DFT results

compound, space group, theory, E_form [eV per atom]
Nb1 Ti3 Zr1, "C2/m, monoclinic", DFT-r2SCAN, 0.10
Y2CP, P1, DFT-r2SCAN, -1.09
Ag2 F12 Hf3 O1, "R-3m, rhombohedral", DFT-r2SCAN, -3.44
Co1 Fe1 Zr2, "P4/mmm, tetragonal", DFT-r2SCAN, -0.18
Co1 Ni2 Ti3, "P4/mmm, tetragonal", DFT-r2SCAN, -0.35
Co1 O8 P2 Ti1, "P1, triclinic", r2SCAN+U, -2.53
Ba1 Ga1 N1, "C2/m, monoclinic", DFT-r2SCAN, -0.63
Ba1 Ca2 Sr9, "P4/mmm, tetragonal", DFT-r2SCAN, 0.01
Ga1 Ge1 Zr2, "P2₁/m, monoclinic", DFT-r2SCAN, -0.86
Ni1 Pd1 V1, "Pmmn, orthorhombic", DFT-r2SCAN, -0.23
Al1 Au3 Ga4 Sr2, "P-4m2, tetragonal", DFT-r2SCAN, -0.61
Pt2 Zn3, "Fdd2, orthorhombic", DFT-r2SCAN, -0.50